Calculated properties

* GaN–Tm₀.₇Ta₀.₃O₁.₈ interface: dielectric-dependent PBE0 (remark: a learned potential made the glass; 4f levels left out) theoretical energy gap of the insulator 5.91 eV
* monoclinic As₂Te₃(001) on top of orthorhombic CaNb₂O₄(010): r²SCAN+rVV10 with HSE06 band edges VBO (As₂Te₃ relative to CaNb₂O₄) -0.322 eV, CBO (As₂Te₃ relative to CaNb₂O₄) -1.75 eV